PBEsol gives a neutral Ti antisite on the Si site in Ti3Co3GeSi2 (P31m) (27-atom supercell) a density of states within about 0.4 eV of the Fermi level of 0.706 states/eV per atom.

PBE predicts that a substitutional Ag impurity at the Si site (site 2 of 4) in SiO2 (C2) (dopant: Ag, 25%) has a mean distance from the doped site to its 4 nearest neighbours of 1.987 Å and a change in volume per atom of -3.305 %.

LDA predicts that a substitutional Mn impurity at the Ru site in RuNiAl6 (P-6m2) (substitution level 1/4) has a density of states within about 0.4 eV of the Fermi level of 0.317 states/eV per atom.

rVV10 gives a nanosheet of ordered In0.5Ga0.5Se (Cm) (thickness of 3 layers) a cleavage energy of 0.5 J/m2.

PBEsol gives ZnZrO3 (R3c) a mean electron effective mass of 0.48 m_e.

SevenNet-l3i5 (machine-learned potential) gives a substitutional Zr impurity at the Nb site in HfNbCN (R3m) (substitution level 1/7) a substitution energy of -1.1 eV.

PBEsol gives a neutral missing Au atom (site 2 of 4) in AuAg2 (Cm) (gold-rich, 36 atoms/cell) a formation energy of 0.9 eV.

rSCAN gives a fcc Cu(111) slab (10.5 Å slab) a work function of 5.0 eV. In the lab, the (111) surface of Cu (Fm-3m) shows a work function of 4.76 eV ((111) face, photoelectric).

PBEsol predicts that a substitutional Hf impurity at the Ti site in TiH (Fm-3m) (substitution level 1/16) has a density of states within about 0.4 eV of the Fermi level of 0.852 states/eV per atom.

MACE-MPA-0 (machine-learned potential) gives a neutral missing Na atom in cubic antiperovskite Na3OCl (35-atom supercell, elemental reference states) a formation energy of 1.3 eV.

HSE06@PBE predicts that an ordered Ba0.5Sr0.5O2(100) slab (Pmn2_1) (7.6 Å slab) has an electron affinity of 0.8 eV.

PBEsol gives a substitutional Cu impurity at the Ni site (site 6 of 6) in Ti2TaNi6Pt3 (Pmm2) (dopant: Cu, 8.33%) a density of states within about 0.4 eV of the Fermi level of 0.693 states/eV per atom.